Calculations on an interstitial Mg atom in Ga4Sb2SnTe in I-42m with r2SCAN+rVV10 yield a change of the cell's net moment with one Mg atom added of 0.00 μB.
Calculations on an interstitial Mg atom in intermetallic Ca4Pd3Cu in Pmm2 with DFT (r2SCAN) yield a change of the cell's net moment with one Mg atom added of 0.00 μB.
With DFT (r2SCAN), we obtain for an interstitial Mg atom in ordered HgSn0.5Si0.5P2 in I-4 a change of the cell's net moment with one Mg atom added of 0.00 μB.
With DFT (r2SCAN), we obtain for an interstitial Mg atom in GaZr4N3 (gallium zirconium nitride) in P63/mmc a change of the cell's net moment with one Mg atom added of 0.00 μB.